Ca₂AgSi₃ (space group Fmmm) by LDA → density of states within about 0.4 eV of the Fermi level 0.249 states/eV per atom
Pt₈Sn (space group I4/mmm) by HSE12s → density of states within about 0.2 eV of the Fermi level 0.769 states/eV per atom
Cs2TlTiCl6 (space group Fm-3m), Pt substituting for Ti, 1 in 4 by r2SCAN-L (remark: doubtful: the cell's symmetry or starting geometry may have kept it from a lower structure) → calculated widest gap near the Fermi level 1.310 eV, calculated gap between filled and empty levels 0.000 eV
ZrCd (space group P4/nmm) by HSE06 (remark: doubtful: it includes the strain energy of another functional's geometry) → formation energy -0.13 eV per atom